Calculated properties

crystal & case & functional & remark & result \\
\hline
bilayer of GaSe-type GaInSe2 (Se-In-Ga-Se from the bottom) on ZrSe2 sliding from AbC AccA to AbC BaaB stacking & bottom-up stacking notation, uppercase anions, strained into a commensurate 1×1 cell & DFT-LDA & not checked against measurements & maximum restoring shear stress on sliding out of AbC AccA stacking 413 MPa \\
bilayer of GaSe-type GaInSe2 (Se-In-Ga-Se from the bottom) on GaSe-type GaInSe2 (Se-Ga-In-Se from the bottom) sliding from AbbA BaaB to AbbA CbbC stacking & stacking notation starts at the bottom, capitals mark anions & r2SCAN+rVV10 & not checked against measurements; rough, as the fitted sliding curve is poor; the shear stress is rough & peak interlayer shear stress (out of AbbA BaaB stacking) 269 MPa \\
AbBcBbA BcCaCcB → AbBcBbA CaAbAaC interlayer slide in parallel bilayer MoSi₂N₄ & in-plane lattice strained +4% along both axes, site letters run upward, cations lowercase and anions uppercase & r2SCAN+rVV10 & not checked against measurements & maximum interlayer shear stress 632 MPa; monolayer 2D elastic constant C11 445.3 N/m; monolayer 2D elastic constant C12 95.9 N/m \\
a parallel bilayer of CdI2-type ZnBr2 on ZrSe2 sliding from AbC AbC to AbC BcA stacking & sites lettered from the bottom, anions in capitals, strained to a common lattice & r2SCAN+rVV10 & not checked against measurements; rough, as the fitted sliding curve is poor; the shear stress is rough & theoretical interlayer shear strength, sliding out of AbC AbC stacking 302 MPa \\
an antiparallel bilayer of GaSe-type InS on ZrSe2 sliding from AbC AccA to AbC BaaB stacking & sites lettered from the bottom, anions in capitals, strained to a common lattice & DFT-LDA & not checked against measurements & maximum restoring shear stress on sliding out of AbC AccA stacking 409 MPa \\